Computed values

According to RPBE, the clean Ta-terminated θ-TaN(0001) surface with an adsorbed Ag_2 cluster (lowest total energy among the structures sampled, no cluster-surface reaction) (remark: the same calculation in r2SCAN+rVV10 missed its lab check) has a cluster binding energy per atom vs. separated adatoms on the surface (positive = bound) of -0.03 eV, an adatom detachment energy (one atom, final state an isolated adatom) of -0.06 eV, an energy per atom relative to the bulk metal of -0.54 eV and an energy released per atom on forming the adsorbed cluster from free gas-phase atoms (positive if exothermic) of 2.56 eV. At the rev-vdW-DF2//r²SCAN+rVV10 level, the reaction H* + H* → H2(g) (recombinative desorption) at neighbouring atoms of two dimers in one row (Si-H and Si-H) on H-covered Si(001)-2×1 doped with a single C atom at the first atom's dimer-partner site (lateral cell area of 2.36 nm²) (remark: not checked against measurements) shows a reaction energy ΔEr to the isolated products of 2.31 eV, a reaction energy with products still adsorbed of 2.24 eV and an energy required to desorb the gaseous product of 0.07 eV. At the DFT-r2SCAN level, interstitial O in a stack of orthorhombic Hf0.5Zr0.5O2 between W(001) electrodes with 6.0 more O per nm² (N = 7.5×10¹³ cm⁻², 1.9 Å from the electrode's outermost plane at interface 1) (remark: one site in one model; the defect moves or rebonds away from this site; not checked against measurements) shows a ΔEf at the gate-electrode Fermi level, O₂ molecules as reference of -4.18 eV. At the DFT-r2SCAN level, a N antisite on the Si site in β-Si₃N₄ (charge +2, Cs symmetry, local vibrational mode: the 4th highest of 4, mostly of atoms other than the defect's N, in a phonon gap) shows a modal KE fraction (N neighbor, 1.37 Å from defect N) of 0.21, a modal KE fraction (N neighbor, 1.36 Å from defect N) of 0.20, a modal KE fraction (N neighbor, 1.35 Å from defect N) of 0.08, a squared amplitude of the normalized mass-weighted eigenvector on a nearby N atom (larger value of 2 such atoms) of 0.08, a fraction of the mode's kinetic energy on a nearby N atom (smaller contribution of 2 such atoms) of 0.05 and a fraction of the mode's kinetic energy localized on the defect's N atom of 0.02.